- elementary step CH3CH2OH* → CH3CH2O* + H* on Rh(111) precovered with 1.9 cyclopentadienyl groups per nm², slab area 1.57 × 10⁻¹⁴ cm² per cell: RPBE//rev-vdW-DF2 reverse activation barrier from the separately adsorbed products 0.77 eV
- surface step Si3H8* → SiH3SiH2SiH2* + H* on the Ni termination of δ-Ni2Si(100) (cell axes b < a < c) covered beforehand with 2.9 PF3 per nm², slab area 1.05 × 10⁻¹⁴ cm² per cell: optB88-vdW//rev-vdW-DF2 (remark: the same calculation in rev-vdW-DF2 missed its lab check on clean surfaces' barriers; the layer rearranges into a higher form than its reference, and a lower one may exist; an adsorbate has partly split) reverse activation barrier from the separately adsorbed products 0.22 eV
- the reaction Si3H8* → SiH3SiH2SiH2* + H* on Ni/Si-terminated NiSi(111) precovered with 1.9 acac per nm², 1.54 nm² cell, acac: acetylacetonate: r²SCAN+rVV10//rev-vdW-DF2 (remark: the same calculation in rev-vdW-DF2 missed its lab check on clean surfaces' barriers) reverse activation barrier from the separately adsorbed products 1.71 eV, energy of the transition state relative to the gas-phase reactant -0.23 eV
- the reaction Si2H6* → SiH3SiH2* + H* on Co/Si-terminated CoSi(100) precovered with 0.6 iPr-dad per nm², 1.56 nm² cell, iPr-dad: 1,4-diisopropyl-1,4-diazabutadiene: optB88-vdW//rev-vdW-DF2 (remark: the same calculation in rev-vdW-DF2 missed its lab check on clean surfaces' barriers) reverse activation barrier from the separately adsorbed products 0.92 eV, energy of the transition state relative to the gas-phase reactant -1.90 eV
- bond scission in SiCl2* yielding SiCl* + Cl* on Si-terminated Mo3Si(110) after adsorption of an additional 14.8 Si atoms nm⁻², slab area 1.35 × 10⁻¹⁴ cm² per cell: r²SCAN+rVV10//rev-vdW-DF2 (remark: the same calculation in rev-vdW-DF2 missed its lab check on clean surfaces' barriers; the surface itself rearranges; the layer rearranges into a higher form than its reference, and a lower one may exist; the layer has a lower arrangement that the search missed) reverse activation barrier from the separately adsorbed products 0.44 eV
- Si2H6* → SiH3SiH2* + H* step on an Ir(111) slab with 2.5 Me-amd per nm² already adsorbed, 1.61 nm² cell, Me-amd: N,N'-dimethylacetamidinate: rev-vdW-DF2 (remark: this method missed its lab check on clean surfaces' barriers; a bond is so stretched that an adsorbate may be little more than its pieces; the saddle is mainly another motion than the bond's breaking; further bonds break past the saddle) reverse activation barrier from the separately adsorbed products 2.41 eV
- reaction Ni(CH2CHCH2)(Cp)* → Ni(cyclo[CCHCHCHCH])(CH2CHCH2)* + H* on Al/Ni-terminated NiAl(110) precovered with 12.8 Al per nm², slab area 0.94 × 10⁻¹⁴ cm² per cell: RPBE//rev-vdW-DF2 (remark: the surface itself rearranges; an adsorbate's ring lies on the surface, and has nearly left its metal; an adsorbed state may be short-lived; a lower path, on which other bonds change too, may exist) reverse activation barrier from the separately adsorbed products 2.16 eV
- *HCOOH → *CHOH + *O on CH3*-precovered Ru(0001), 5.9 CH3* nm⁻², slab area 1.02 × 10⁻¹⁴ cm² per cell: rev-vdW-DF2 (remark: this method missed its lab check on clean surfaces' barriers; an adsorbed state may be short-lived) reverse activation barrier from the separately adsorbed products 1.09 eV
- the reaction CO* → C* + O* on Ru/Si-terminated CsCl-type RuSi(110) precovered with 14.4 Si per nm², 0.97 nm² cell: rev-vdW-DF2 (remark: this method missed its lab check on clean surfaces' barriers; the surface itself rearranges) reverse activation barrier from the separately adsorbed products 3.17 eV, energy of the transition state relative to the gas-phase reactant 0.55 eV, energy of the transition state less that on the clean surface, both relative to the gas -0.50 eV
- elementary step MoOCl4* → MoOCl3* + Cl* on O-covered Mo(110) with 10.7 preadsorbed O atoms per nm², slab area 1.12 × 10⁻¹⁴ cm² per cell: r²SCAN+rVV10//rev-vdW-DF2 (remark: the same calculation in rev-vdW-DF2 missed its lab check on clean surfaces' barriers; the layer rearranges into a higher form than its reference, and a lower one may exist; an adsorbed state may be short-lived; it may split as it lands; a ligand has nearly left the adsorbed molecule; the layer has a lower arrangement that the search missed; the barrier may be far too high, as the path may not begin at the reactant's lowest pose; a lower path, on which other bonds change too, may exist) reverse activation barrier from the separately adsorbed products 2.23 eV
- SiCl4* → SiCl3* + Cl* step on NiSi2(111) with Si termination and 5.2 Cl per nm² preadsorbed, slab area 1.15 × 10⁻¹⁴ cm² per cell: RPBE//rev-vdW-DF2 reverse activation barrier from the separately adsorbed products 1.37 eV, energy of the transition state relative to the gas-phase reactant 1.94 eV
- the reaction AlH(CH3)2* → AlH(CH3)* + CH3* on Al/Rh-terminated RhAl(110) precovered with 3.0 PF3 per nm², 1.01 nm² cell: r²SCAN+rVV10//rev-vdW-DF2 (remark: the same calculation in rev-vdW-DF2 missed its lab check on clean surfaces' barriers; a bond is so stretched that an adsorbate may be little more than its pieces; the layer rearranges into a higher form than its reference, and a lower one may exist) reverse activation barrier from the separately adsorbed products 0.67 eV